Simulation summary

compound; space group; system; functional; remark; result
DySBr; Pmmn; -; r2SCAN+rVV10; -; "layer spacing in the crystal 8.00 Å; shortest contact between layers 3.84 Å"
RhSbO4(110); I4_1md; 2 O termination above RhSb, from the bulk band edges; r2SCAN; -; ionization energy 6.43 eV
La4Au3Ge; Pmm2; (001) surface, ending in La over Au; r2SCAN; -; work function 2.74 eV
ordered Cd0.5Zn0.5Te; I-42d; cadmium interstitial (Cd_i), in the growth that favours it most; r2SCAN+rVV10 with HSE06 band edges; further charges may be stable; "formation energy with Fermi level at valence band top (charge +2) -0.10 eV; formation energy with Fermi level at valence band top (charge +1) 0.99 eV; formation energy with Fermi level at valence band top (charge 0) 2.42 eV"
BiCuOSe(102); P4/nmm; CuO termination above Se, from the bulk band edges; r2SCAN; -; electron affinity 3.93 eV
Be2Ge2As3P; C2; phosphorus vacancy defect (VP); r2SCAN with HSE06 band edges; further charges may be stable; "zero phonon line (hole capture at charge -1) 0.69 eV; relaxation energy (hole capture at charge -1) 0.18 eV; mean phonon energy (hole capture at charge -1) 26 meV; lower bound on the Huang Rhys factor (hole capture at charge -1) 7.0; classical barrier to nonradiative capture (hole capture at charge -1) 0.35 eV; emission peak if radiative (hole capture at charge -1) 0.51 eV"
orthorhombic Si2N2O; -; silver hopping between interstitial positions, q=+1; RPA+ on r2SCAN's orbitals; this method missed its lab check; migration barrier (along [0 0 1]) 0.72 eV
Hf3C2N; Immm; (001) surface, ending in half a plane of HfN over HfC; r2SCAN; -; surface energy 2.55 J/m²
Bi2OS2(150); Cmc2_1; BiS termination above Bi, from the bulk band edges; r2SCAN; -; ionization energy 5.11 eV
V3Te4; C2/m; (110) surface, ending in Te over V and Te; r2SCAN; -; surface energy 0.64 J/m²
Sr2Ta2O7; Cmc2_1; neutral oxygen vacancy defect (VO), site 4a at 0 0.15 1.0, O-rich; r2SCAN; -; formation energy 6.51 eV
CuZn2AlSe4; I-42m; neutral selenium vacancy defect (VSe), Se-rich; r2SCAN; -; "unrelaxed formation energy 4.58 eV; change of net moment 0.0 μB"
La2PtO2; I4/mmm; (103) surface, ending in O over La, from the bulk band edges; r2SCAN; -; electron affinity 2.39 eV
Bi6TeO12; R-3; Bi and Te on each other's sites, charge: 0; r2SCAN; -; energy to exchange two nearby atoms 1.61 eV
Cu2Al2Te3Se; C2; chromium on the copper site (CrCu), in the growth that favours it most; r2SCAN+rVV10 with HSE06 band edges; -; formation energy with Fermi level in mid gap 1.38 eV
rutile SnO2; -; complex of aluminum on the tin site and gallium on the tin site (AlSn–GaSn); HSE06; the host may rearrange around Al_Sn–Ga_Sn(0); "metastable transition level above valence band (0/-1) 0.78 eV; metastable transition level below conduction band (0/-1) 2.06 eV"
SiAs4Se8; F-43m; self-trapped hole; r2SCAN+rVV10; no self-trapped carrier was found; trapping energy 0.00 eV
beta-Si3N4; -; complex of magnesium on the silicon site and oxygen on the nitrogen site (MgSi–ON); PBE0; -; "binding energy (positive if they attract) (Mg_Si(0) + O_N(+1) → Mg_Si–O_N(+1)) 1.23 eV; binding energy (positive if they attract) (Mg_Si(-1) + O_N(+1) → Mg_Si–O_N(0)) 1.75 eV; binding energy (positive if they attract) (Mg_Si(-2) + O_N(+1) → Mg_Si–O_N(-1)) 2.61 eV"
LaAu2(0001); P6/mmm; half a plane of Au termination above La; r2SCAN; -; tensile surface stress averaged over directions 0.5 N/m
AuAlSe2; Ibam; nickel on the aluminum site (NiAl); r2SCAN+rVV10 with HSE06 band edges; -; "transition level above valence band (0/-1) 0.01 eV; transition level below conduction band (0/-1) 2.02 eV; transition level above valence band (-1/-2) 1.82 eV; transition level below conduction band (-1/-2) 0.21 eV"
monoclinic HfO2; P21/c; C on O's site next to Si on Hf's site; r2SCAN; "C_O–Si_Hf(+6) has rearranged away from the named sites; C_O–Si_Hf(+6) may not be converged; the host may rearrange around C_O(+6); C_O(+6) may not be converged"; binding energy (positive if they attract) (C_O(+6) + Si_Hf(0) → C_O–Si_Hf(+6)) 2.51 eV
GaN; -; complex of cadmium on the gallium site and indium on the gallium site (CdGa–InGa); r2SCAN; -; "binding energy (positive if they attract) (Cd_Ga(+1) + In_Ga(0) → Cd_Ga–In_Ga(+1)) -0.02 eV; binding energy (positive if they attract) (Cd_Ga(0) + In_Ga(0) → Cd_Ga–In_Ga(0)) -0.03 eV; binding energy (positive if they attract) (Cd_Ga(-1) + In_Ga(0) → Cd_Ga–In_Ga(-1)) -0.06 eV"
La15GdO24; C2; (001) surface, ending in LaO3 over 2 La, from the bulk band edges; r2SCAN; -; electron affinity 0.53 eV
Sr3AlAs3; Cmce; Al vacancy; r2SCAN+rVV10 with HSE06 band edges; further charges may be stable; "transition level above valence band (-2/-3) 0.78 eV; transition level below conduction band (-2/-3) 0.80 eV"